At the r2SCAN+rVV10 level, Ge11Si3 in R3 shows a cell volume per atom of 22 Å³/atom.
According to Boltzmann equation in PET-MAD, on a structure that the potential relaxed and DFT didn't, orthorhombic NbK2AsO2 in Cmc21, orthorhombic (temperature: 300) has a κC/(κP + κC) at 300 K (phonon BTE, ML potential) of 18 %, a four-phonon scattering rate normalized to the total rate for heat-carrying phonons at 300 K (BTE with MLP force constants) of 19 % and a phonon mean free path at 50% cumulative lattice thermal conductivity at 300 K (BTE, machine-learning potential) of 9.2 nm.
According to r2SCAN with the coupling to phonons, orthorhombic Hf-Zn-Al compound HfZnAl in Imma, orthorhombic has a γ (r2SCAN) of 5.39 mJ/(mol K²).
According to BSE on r2SCAN, monoclinic NO3Br in P21/m, monoclinic has a linear dichroism at the N 1s absorption edge of 21.384 Mb and an E_CBM − E_peak for the first N K-edge XANES peak (BSE) of 6.2 eV.